First-principles data

beta-CoGa
functional: GGA-PBEsol
ρ(300 K): 7.5 μΩ·cm

CdIn2 (Fm-3m)
functional: LDA
V/N: 25.4 A^3/atom

LiBeAs (P4/nmm)
functional: GW (G0W0 from PBE)
calculated Eg^dir: 1.984 eV

TaAs (I41md)
functional: PET-OMAD-S (machine-learned potential)
elastic tensor component C44: 91.06 GPa
ν_VRH: 0.281
longitudinal wave speed cL in a polycrystal: 4.919 km/s
S-wave velocity of the polycrystalline material: 2.713 km/s
Debye temperature from elastic wave velocities: 349.5 K

Ti2InC MAX phase, P = 5 GPa
functional: GGA-PBEsol
density of states N(E) averaged over approximately EF ± 0.2 eV: 0.300 states/eV per atom

Heusler HfNi2Al
functional: LDA
density of states N(E) averaged over approximately EF ± 0.2 eV: 0.698 states/eV per atom
average electron speed at the Fermi level: 4.001 10⁵ m/s

Sr2TeSe (P4/mmm)
functional: r2SCAN+D3(BJ)
remark: doubtful: it includes the strain energy of another functional's geometry
E_mix (ref. SrSe and SrTe, both Fm-3m): 43.32 meV/atom

WNbC2 (P-6m2)
functional: PET-OMAD-S (machine-learned potential)
V/N: 10.8 A^3/atom

TaTiC (P3m1)
functional: GGA-PBEsol
density of states N(E) averaged over approximately EF ± 0.2 eV: 0.967 states/eV per atom
average electron speed at the Fermi level: 2.702 10⁵ m/s
ħω_p (directional average): 4.369 eV
Drude plasma frequency for light polarized in the basal plane: 4.346 eV
bare c-axis plasma frequency ωp,c: 4.415 eV
direction-averaged ρλ: 7.988 10⁻¹⁶ Ω m²

calcium carbide (I4/mmm), +1.6% (100) biaxial strain
functional: GGA-PBEsol
c-axis lattice parameter: 6.437 angstrom
D_calc: 2.249 g cm⁻³
mean nearest-neighbour (NN) spacing: 1.705 angstrom
shortest Ca nearest-neighbour distance: 2.586 angstrom
longest Ca–X distance (X = first-shell neighbor): 2.784 angstrom
lattice strain Δd/d0 of the (100) planes: -0.718 %
measured: unstrained CaC2 (CaC2 type, tetragonal, I4/mmm): c = 6.38 Å; unstrained CaC2 (tetragonal, I4/mmm): density 2.22 g/cm³ (298 K)

VRuSi (F-43m)
functional: LDA
density of states N(E) averaged over approximately EF ± 0.2 eV: 1.527 states/eV per atom
average electron speed at the Fermi level: 2.361 10⁵ m/s
Hill shear modulus: 40.12 GPa
polycrystalline Young's modulus (Hill): 113.1 GPa
elastic tensor component C11: 248.8 GPa
elastic tensor component C12: 187.9 GPa

GaAl2P3 (I-4m2)
functional: r²SCAN
V/N: 20.4 A^3/atom